SrMgO₂ (P4/nmm), on the lattice of BaMgO2 by optB88-vdW → theoretical E_g^dir 2.884 eV
CsAg₂I₃ (Immm) by DFT (r2SCAN) → theoretical E_g^dir 2.589 eV
Al2STe2 (Imm2) by hybrid DFT (HSE06) → theoretical E_g^dir 3.450 eV, hole effective mass (harmonic mean over directions) 0.580 m_0
HfGe3O8 (C2/m) by r2SCANh → theoretical E_g^dir 3.687 eV